Calculations on a surface Hf atom (bonded to 5 F and O, and to O of the adsorbate; 0.8 Å below the adsorbate-free surface's top heavy atom) beside intact adsorbed acetylacetone (enol) on fluorinated monoclinic HfO2(-111) surface (18.3 F/nm²) (coverage 0.76 per nm²) with r²SCAN on r²SCAN+rVV10 geometries (remark: the surface is metastable, as it has a lower form; a bond of the surface opens) yield a ground-state Bader charge of Hf of 2.80 e and a Hf Bader charge (core-hole state, incl. hole charge) of 2.97 e.
Calculations on a Hf atom (in C6H20HfN3O3Sn; bonded to 3 O and N, and to 2 O of the surface) of the adsorbed product of the step Hf-O-H* + Sn(NMe2)4 → Hf-O-Sn(NMe2)3* + HNMe2 (earlier: HfCl4 binds at O-H and loses Cl as HCl, then H2O replaces the grafted group's Cl with OH, releasing HCl (three times)) on hydroxylated α-cristobalite SiO2(101) (single silanols, 4.9 OH/nm²) (coverage 0.61 per nm²) with r²SCAN on r²SCAN+rVV10 geometries (remark: the product may have lower forms) yield a ground-state Bader charge of Hf of 2.63 e, a Hf Bader charge (core-hole state, incl. hole charge) of 2.79 e and an increase in the adsorbate's Bader electron population with the core hole (an overestimate of the charge transfer) of 0.28.